{"compound": "hydroxylated wurtzite ZnO(10-10), with 3.0 terminal OH, 3.0 bridging OH and 3.0 H2O per nm²", "system": "reaction O-H* + MgCp2 → O-Mg(C5H5)* + CpH (first ligand exchange), 1.34 nm² cell", "method": "r²SCAN+rVV10", "remark": "other bonds change too", "Mg-O bond length of the newly formed bond in the product [Å]": 1.95}